Crystal	Symmetry	Case	Method	Remark	Substitution energy [eV]
Hf₃Zr₃CN₃	P1, No. 1	tin at the zirconium position (next to 2 C and 4 N), 1 in every 9 substituted	DFT-HSE06	doubtful: it includes the strain energy of another functional's geometry	5.92
intermetallic TiMoCo₆	P4/mmm, No. 123	aluminum at the cobalt position (next to 8 Co, 2 Mo and 2 Ti), 1 in every 24 substituted	PET-OMat-S (machine-learned potential)	-	-0.47
GeGa4Se7	Pc	As substituting for Se (site 2 of 7), 1 in 28	DFT (LDA)	doubtful: it includes the strain energy of another functional's geometry	1.69
intermetallic IrAg₂Zn₅	C2/m, No. 12	iron at the iridium position, 1 in every 4 substituted	DFT-r2SCAN	-	1.13